[DFT-LDA] La4Se3SCl4 (#6) (remark: doubtful: it includes the strain energy of another functional's geometry): mixing energy relative to LaSeCl and LaSCl in the Pnma structure = 2.936 meV per atom